uncovered (111) face of rhodium, Cl atom (bonded to 3 Rh of the surface) of adsorbed atomic Cl, coverage = 1.01/nm2
functional: r2SCAN+rVV10
d_min(Cl_ads–Rh_surf): 2.41 Å
maximum Cl–Rh bond distance to the substrate: 2.42 Å
Δz above the uppermost heavy atom of the adsorbate-free surface: 1.9 Å